1. Sc3SnN2 in P63/mmc: r2SCAN E_f -1.68 eV atom⁻¹
2. Y6Bi17NiO36 in P1, no. 1: r2SCAN E_f -1.85 eV atom⁻¹
3. Cs3OI in P63/mmc, no. 194: r²SCAN+rVV10 E_f -1.50 eV atom⁻¹
4. La4Mg3Ir2 in P2/m, no. 10: r2SCAN E_f -0.47 eV atom⁻¹
5. kyawthuite (bismuth antimonate), spin polarisation off: r2SCAN E_f -1.52 eV atom⁻¹
6. ordered Mg0.5Cd0.5Br2 in R-3m, no. 166: HSEsol E_f -1.34 eV atom⁻¹
7. V18Ga6C12O in P-62m, no. 189, spin polarisation off: r2SCAN E_f -0.57 eV atom⁻¹
8. Sr3RhSn3 in C2/m, no. 12: r²SCAN+rVV10 E_f -0.74 eV atom⁻¹
9. Ba16Co15GaO48 in P-1, no. 2: r²SCAN+U E_f -1.97 eV atom⁻¹
10. CuSbS3 in Pnma, no. 62: r²SCAN+rVV10 E_f -0.20 eV atom⁻¹
11. ordered Rb0.75Na0.25O2 in I-42m, no. 121: r²SCAN+rVV10 E_f -0.92 eV atom⁻¹
12. Sc4P3Te in R-3m, no. 166: r²SCAN+rVV10 E_f -1.67 eV atom⁻¹
13. Cd2Sb3Br in C2/c: r²SCAN+rVV10 E_f -0.28 eV atom⁻¹
14. Fe2Pt in I4/mmm, no. 139: r2SCAN E_f -0.20 eV atom⁻¹
15. CsCO2N5 in C2/c, no. 15: r2SCAN E_f -0.15 eV atom⁻¹
16. HoTeI in Pmmn, no. 59: r²SCAN+D4 E_f -1.65 eV atom⁻¹